Calculated properties

crystal; space group; case; theory; remark; result
ferroelectric orthorhombic hafnium oxide; -; Ta on the Hf site neighboring Zr on the Hf site (Ta_Hf–Zr_Hf), charge -1, spin 1, about C1 symmetry, nucleus: Hf with 7 O at 2.05 to 2.23 Å, 3.42 Å from the atom with the most spin; HSE06; the electron may be partly the host's own; "Voronoi atomic spin population ρ 0.011 electrons; PAW-sphere s spin population of the atom 0.001 electrons; d contribution to the site's PAW-sphere spin magnetisation 0.010 electrons"
4H-SiC; P63mc; interstitial Ir, 4H polytype, charge 0, spin 1/2, about C1 symmetry, nucleus: Si with 3 C at 1.81 to 2.03 Å and 1 Ir at 2.14 Å, 2.87 Å from the atom with the most spin; HSE06; -; "Voronoi atomic spin population ρ 0.023 electrons; PAW-sphere s spin population of the atom 0.007 electrons; p-orbital spin population in the atom's PAW sphere 0.008 electrons; d contribution to the site's PAW-sphere spin magnetisation 0.001 electrons"
monoclinic ZrO2; P21/c; Ru on Zr's site, charge -3, spin 1/2, about C1 symmetry, nucleus: Ru with 4 O at 1.98 to 2.13 Å and 2 Zr at 2.68 to 2.79 Å, part of the defect and with the most spin; PBEsol on HSE06 geometries; this charge is never the stable one; Voronoi atomic spin population ρ 0.856 electrons